Crystal; System; Functional; IAO charge on Se [e]; IAO charge on the oxo ligand [e]; Mean q_IAO per OH ligand [e]; net atomic charge of the most positive H from IAO population analysis [e]
[SeO(OH)2] in aqueous solution; trig. pyramidal, 2S + 1 = 1; ωB97M-V/SMD//B3LYP-D4 with no outer waters; 1.79; -1.00; -0.40; 0.423